Simulation summary

1. tetragonal strontium tin oxide (I4/mcm, no. 140): PBE density ρ 6.163 g cm⁻³, average nearest-neighbour interatomic distance 2.186 angstrom, unit-cell edge length a 5.734 angstrom, lattice parameter c 8.336 angstrom, mean bond length at the Sn site for 6-fold coordination 2.081 angstrom; vs experimental value: SrSnO3 (perovskite, Pnma): density 6.434 g/cm³ (from unit-cell volume)
2. orthorhombic ordered Mg0.25Cd0.25Zn0.25Hg0.25Te (Aem2, no. 39): r²SCAN density ρ 5.721 g cm⁻³, average nearest-neighbour interatomic distance 2.719 angstrom, unit-cell edge length a 9.087 angstrom, b 9.097 angstrom, lattice parameter c 12.82 angstrom, mean bond length at the Hg site for 4-fold coordination 2.858 angstrom
3. monoclinic Si2CSn (Cm, no. 8): r²SCAN density ρ 4.355 g cm⁻³, average nearest-neighbour interatomic distance 2.067 angstrom, unit-cell edge length a 14.03 angstrom, b 3.522 angstrom, lattice parameter c 6.485 angstrom, cell angle beta (conventional cell) 117.1 deg
4. monoclinic In2AlGa3As6 (indium aluminum gallium arsenide) (C2, no. 5): PBEsol density ρ 5.185 g cm⁻³, average nearest-neighbour interatomic distance 2.489 angstrom, unit-cell edge length a 5.794 angstrom, b 17.47 angstrom, lattice parameter c 5.793 angstrom, cell angle beta (conventional cell) 90.05 deg
5. Lu3GaO6 (R-3): PBEsol density ρ 9.050 g cm⁻³, average nearest-neighbour interatomic distance 2.057 angstrom, unit-cell edge length a 9.133 angstrom, lattice parameter c 10.52 angstrom, mean bond length at the Ga site for 6-fold coordination 2.015 angstrom
6. monoclinic ordered Ge0.375Si0.625 (Cm, no. 8): PBEsol density ρ 3.526 g cm⁻³, average nearest-neighbour interatomic distance 2.371 angstrom, mean bond length at the Ge site for 4-fold coordination 2.413 angstrom
7. tetragonal molybdic anhydride (MoO3) (P4/nmm, no. 129): PBE density ρ 4.053 g cm⁻³, average nearest-neighbour interatomic distance 1.806 angstrom, unit-cell edge length a 5.286 angstrom, lattice parameter c 4.222 angstrom, mean bond length at the Mo site for 5-fold coordination 1.865 angstrom; vs experimental value: MoO3 (orthorhombic, Pnma): density 4.69 g/cm³
8. Y3In2Al2GaN8 (Cm): PBEsol density ρ 6.380 g cm⁻³, average nearest-neighbour interatomic distance 2.174 angstrom, unit-cell edge length a 21.09 angstrom, b 3.214 angstrom, lattice parameter c 5.656 angstrom, cell angle beta (conventional cell) 96.27 deg
9. tetragonal AgAu intermetallic (P4/mmm, no. 123): PBEsol density ρ 15.12 g cm⁻³, average nearest-neighbour interatomic distance 2.850 angstrom, mean bond length at the Au site for 12-fold coordination 2.872 angstrom, mean bond length at the Ag site for 12-fold coordination 2.872 angstrom
10. rhombohedral ordered PdSi0.25Ge0.75 (R3, no. 146): PBE density ρ 8.827 g cm⁻³, average nearest-neighbour interatomic distance 2.592 angstrom, unit-cell edge length a 7.219 angstrom, lattice parameter c 8.399 angstrom, mean bond length at the Si site for 13-fold coordination 2.870 angstrom, mean bond length at the Ge site for 13-fold coordination 2.891 angstrom
11. monoclinic YLu3O3S3 (Pm, no. 6): PBEsol density ρ 7.068 g cm⁻³, average nearest-neighbour interatomic distance 2.326 angstrom, unit-cell edge length a 6.396 angstrom, b 3.708 angstrom, lattice parameter c 7.533 angstrom, cell angle beta (conventional cell) 94.60 deg
12. spinel CdAl2O4 (Fd-3m): PBE density ρ 5.025 g cm⁻³, average nearest-neighbour interatomic distance 1.986 angstrom, unit-cell edge length a 8.476 angstrom, mean bond length at the Cd site for 4-fold coordination 2.135 angstrom
13. monoclinic ScGa2PO7 (Cm, no. 8): LDA density ρ 4.332 g cm⁻³, average nearest-neighbour interatomic distance 1.710 angstrom, unit-cell edge length a 6.468 angstrom, b 7.645 angstrom, lattice parameter c 5.365 angstrom, cell angle beta (conventional cell) 108.9 deg
14. monoclinic ordered Cs2Sn0.5Ge0.5I0.5Cl5.5 (Cm, no. 8): r²SCAN density ρ 3.480 g cm⁻³, average nearest-neighbour interatomic distance 2.694 angstrom, unit-cell edge length a 12.86 angstrom, b 7.585 angstrom, lattice parameter c 12.77 angstrom, cell angle beta (conventional cell) 108.1 deg
15. monoclinic ordered Cd0.25Hg0.75S0.125Se0.125Te0.75 (Pm, no. 6): r²SCAN density ρ 7.157 g cm⁻³, average nearest-neighbour interatomic distance 2.727 angstrom, unit-cell edge length a 6.417 angstrom, b 9.118 angstrom, lattice parameter c 9.140 angstrom, cell angle beta (conventional cell) 90.03 deg
16. InGaAl2SeS5 (Pm): PBEsol density ρ 3.392 g cm⁻³, average nearest-neighbour interatomic distance 2.303 angstrom, unit-cell edge length a 5.831 angstrom, b 3.683 angstrom, lattice parameter c 10.89 angstrom, cell angle beta (conventional cell) 90.46 deg
17. rhombohedral Na2Sr6BiSbO12 (R-3, no. 148): PBE density ρ 5.367 g cm⁻³, average nearest-neighbour interatomic distance 2.227 angstrom, unit-cell edge length a 9.971 angstrom, lattice parameter c 11.80 angstrom, mean bond length at the Bi site for 6-fold coordination 2.132 angstrom, mean bond length at the Sb site for 6-fold coordination 2.034 angstrom
18. Al10Ga2C3 (C2): PBE density ρ 2.515 g cm⁻³, average nearest-neighbour interatomic distance 2.086 angstrom, unit-cell edge length a 12.55 angstrom, b 7.571 angstrom, lattice parameter c 7.397 angstrom, cell angle beta (conventional cell) 123.2 deg
19. monoclinic ordered Al1.5In0.5GaTe2S2 (Pm, no. 6): PBE density ρ 4.431 g cm⁻³, average nearest-neighbour interatomic distance 2.513 angstrom, unit-cell edge length a 6.674 angstrom, b 3.923 angstrom, lattice parameter c 13.96 angstrom, cell angle beta (conventional cell) 93.12 deg
20. triclinic RbAgIn2Br8 (rubidium silver indium bromide) (P-1, no. 2): r²SCAN density ρ 4.647 g cm⁻³, average nearest-neighbour interatomic distance 2.720 angstrom, unit-cell edge length a 6.895 angstrom, b 7.407 angstrom, lattice parameter c 7.634 angstrom, mean bond length at the Rb site for 6-fold coordination 3.483 angstrom
21. Ag4AlIn3Te8 (C2): r²SCAN density ρ 5.701 g cm⁻³, average nearest-neighbour interatomic distance 2.748 angstrom, unit-cell edge length a 9.169 angstrom, b 12.64 angstrom, lattice parameter c 9.167 angstrom, cell angle beta (conventional cell) 90.01 deg
22. Si3GeO8 (C2): PBEsol density ρ 2.682 g cm⁻³, average nearest-neighbour interatomic distance 1.632 angstrom, unit-cell edge length a 7.102 angstrom, b 7.097 angstrom, lattice parameter c 6.998 angstrom, cell angle beta (conventional cell) 90.27 deg
23. Zr3C2N (Immm): PBE density ρ 6.758 g cm⁻³, average nearest-neighbour interatomic distance 2.330 angstrom, unit-cell edge length a 3.308 angstrom, b 4.666 angstrom, lattice parameter c 9.925 angstrom, mean bond length at the N site for 6-fold coordination 2.341 angstrom
24. rhombohedral ordered PdTe1.75S0.25 (R3, no. 146): PBE density ρ 7.740 g cm⁻³, average nearest-neighbour interatomic distance 2.694 angstrom, unit-cell edge length a 9.363 angstrom, mean bond length at the Te site for 4-fold coordination 2.784 angstrom, mean bond length at the S site for 4-fold coordination 2.661 angstrom
25. trigonal Si4Ge3C (P3m1, no. 156): PBE density ρ 3.759 g cm⁻³, average nearest-neighbour interatomic distance 2.228 angstrom, unit-cell edge length a 3.749 angstrom, lattice parameter c 12.42 angstrom, mean bond length at the C site for 4-fold coordination 2.154 angstrom, mean bond length at the Ge site for 4-fold coordination 2.363 angstrom
26. Li2BaMgAs2O8 (P-3): PBEsol density ρ 4.457 g cm⁻³, average nearest-neighbour interatomic distance 1.858 angstrom, unit-cell edge length a 5.196 angstrom, lattice parameter c 7.224 angstrom, mean bond length at the As site for 4-fold coordination 1.715 angstrom
27. cubic Si4GeC3 (P-43m, no. 215): PBEsol density ρ 3.616 g cm⁻³, average nearest-neighbour interatomic distance 1.995 angstrom, unit-cell edge length a 4.664 angstrom, mean bond length at the C site for 4-fold coordination 1.964 angstrom, mean bond length at the Ge site for 4-fold coordination 2.211 angstrom
28. monoclinic ordered In0.5Ga1.5P0.5Sb0.5Bi (Cm, no. 8): PBE density ρ 6.059 g cm⁻³, average nearest-neighbour interatomic distance 2.602 angstrom, unit-cell edge length a 8.858 angstrom, b 8.792 angstrom, lattice parameter c 6.297 angstrom, cell angle beta (conventional cell) 90.24 deg
29. Si7C (P-43m): PBEsol density ρ 2.512 g cm⁻³, average nearest-neighbour interatomic distance 2.124 angstrom, unit-cell edge length a 5.166 angstrom, mean bond length at the C site for 4-fold coordination 2.004 angstrom, mean bond length at the Si site for 4-fold coordination 2.279 angstrom
30. orthorhombic Cs2PbSnBr5Cl (Amm2, no. 38): PBEsol density ρ 4.417 g cm⁻³, average nearest-neighbour interatomic distance 3.068 angstrom, unit-cell edge length a 5.839 angstrom, b 11.64 angstrom, lattice parameter c 11.36 angstrom, mean bond length at the Br site for 2-fold coordination 2.916 angstrom
31. monoclinic Hf2TiCo3Ge2Si (Pm, no. 6): PBEsol density ρ 9.962 g cm⁻³, average nearest-neighbour interatomic distance 2.454 angstrom, unit-cell edge length a 6.148 angstrom, b 3.802 angstrom, lattice parameter c 6.156 angstrom, cell angle beta (conventional cell) 119.0 deg
32. V2NbBC2 (P3m1): PBE density ρ 6.310 g cm⁻³, average nearest-neighbour interatomic distance 2.133 angstrom, unit-cell edge length a 3.061 angstrom, lattice parameter c 7.448 angstrom, mean bond length at the C site for 6-fold coordination 2.136 angstrom, mean bond length at the B site for 6-fold coordination 2.211 angstrom